At the HSE06@PBE level, a 2D form of ordered GaSe0.75S0.25 in Cm, #8 (1 layer) (remark: doubtful) shows an electron affinity χ of 3.35 eV. According to AM05, TiWTaC3 in Pm, #6 has a density of electronic states g(E) within roughly 0.4 eV on either side of the Fermi level of 0.372 states/eV per atom. At the DFT (PBE) level, a slab model of the (010) surface of FeSb2 (about 10 Å thick) shows a magnetic moment per atom of 0.49 Bohr magnetons per atom. According to PET-OMAD-S (machine-learned potential), the (001) surface plane of α-cristobalite SiO2 (7.0 Å film) has a surface formation energy of 2.01 J m⁻². Experiment gives SiO2 (amorphous, fused silica) a mean surface energy of 0.3 J/m² (approximate, solid-vapour). According to DFT (PBEsol), the (001) surface of Ru2Al3 in I4/mmm (7.1 Å film) has an average nearest-neighbor distance of 2.510 angstrom, an extent of the slab's atomic coordinates along the surface normal of 5.426 angstrom and a shortest interatomic contact of 2.473 angstrom. At the HSE06@PBE level, the (11-20) surface plane of SnGeSSe in R3m, #160 (4.0 Å film) shows a computed Eg^dir of 1.930 eV. According to r2SCAN meta-GGA, spinel MnRh2O4 (remark: not the ground state) has a magnetic moment per atom of 0.71 Bohr magnetons per atom. According to LAK, Zn substituting for Sc in a sheet of BiScSTe2 (25% Zn) (remark: doubtful: the moment doesn't fit the electron count, so bands are partly filled on this k-mesh) has a computed widest band gap in the vicinity of the Fermi level of 1.145 eV and a computed E_gap (HOMO-LUMO) of 0.000 eV. At the RPBE level, the (001) surface plane of Ir2Al9 in P21/c, #14 (13.1 Å film) shows a density of electronic states g(E) within roughly 0.2 eV on either side of the Fermi level of 0.342 states/eV per atom. According to PW91, a molybdenum-for-antimony substitution (Mo(Sb)) in Na3SbSeS3 in R3m, #160 (1 in 4) has a total spin moment ms of the cell of 1 Bohr magnetons and a highest spin moment of any atom of 0.729 Bohr magnetons. According to PBE+D3(BJ), a 2D form of SnPtS2Se2 in Pm, #6 (2 layers) (remark: doubtful) has an electron affinity χ of 5.11 eV. According to r2SCAN meta-GGA, the (100) surface plane of NiFe in C2/m, #12 (4.1 Å film) has a workfunction of 4.92 eV. At the PET-OMAD-S (machine-learned potential) level, a neutral sulfur monovacancy (V(S)) (next to 2 Ge and 1 Sn) in SnSiGe2S4Se4 in Pm, #6 (24-atom cell, from the pure elements) (remark: doubtful: it includes the strain energy of another functional's geometry) shows an energy of formation of 1.02 eV. According to PBE+D3(BJ), a sheet of MoReS4 in C2/m (1 layer) has a workfunction of 4.53 eV. At the DFT-LDA level, a neutral In interstitial in InGaO3 in R-3 (40-atom cell, from the pure elements) (remark: doubtful: it includes the strain energy of another functional's geometry) shows an energy of formation of 4.37 eV. At the GFN1-xTB (tight binding) level, Al2InGa9N12 in P31m, #157 shows a polycrystalline shear modulus in the Voigt-Reuss-Hill approximation of 47.73 GPa, a Young's modulus (Voigt–Reuss–Hill average) of 122.0 GPa, a max. Γ phonon freq. (computed cell) of 542.3 1/cm, a formation energy referenced to the P3m1 phases of InGa3N4 and AlGa3N4 of -25.43 meV/atom, an isotropic Poisson ratio (VRH) of 0.279 and a HV (empirical estimate) of 7.207 GPa.